Simulation summary

According to HSE06 (relaxed in HSE06), molecular O2 at an interstitial site in a-Ga-Zn-O (Ga:Zn atomic ratio 2:1) (remark: a learned potential made the glass; not checked against measurements, and a related check on crystals missed) has a standard deviation of the (0/-2) charge transition level across sites adjacent to voids of 0.32 eV, a standard deviation of the (0/-1) charge transition level across sites adjacent to voids of 0.44 eV and a standard deviation of the (-1/-2) charge transition level across sites adjacent to voids of 0.32 eV.